amorphous indium-zinc oxide (2:1 In:Zn), O atom (bonded to 3 In and 1 Zn at 2.02 to 2.24 Å), melt-quench model no. 1, without defects | r2SCAN (remark: such values missed their lab check; a learned potential made the glass) | C_Q (e²qQ/h) of ¹⁷O: -2.09 MHz | EFG asymmetry parameter η: 0.57
amorphous-phase InGaZnO₄, O atom (bonded to 2 Ga and 1 Zn; 2.63 Å from the defect) at an O vacancy holding one H (charge +1; as H on metal; the missing O was bonded to 1 In, 2 Ga and 1 Zn; nearest metals Ga at 1.8 Å, Zn at 2.1 Å, In at 2.3 Å, Ga at 2.3 Å and Ga at 3.4 Å) | HSE06 on r2SCAN geometries (remark: such values missed their lab check; a learned potential made the glass) | C_Q (e²qQ/h) of ¹⁷O: 6.06 MHz